Computed values

HSE06+D3(BJ) run on ordered InSe₀.₂₅S₁.₇₅ (Cm) finished: energy of mixing from InSe2 and InS2 in the C2/m structure = 7.130 meV/atom